hexagonal NbB2, lanthanum atom occupying a niobium lattice site (La_Nb), 1-in-8 replacement
functional: DFT (PBEsol)
density of states within about 0.4 eV of the Fermi level: 0.339 states/eV per atom

B19 WIr
functional: DFT-LDA
density of states within about 0.2 eV of the Fermi level: 0.619 states/eV per atom
mean Fermi velocity: 5.853 10⁵ m/s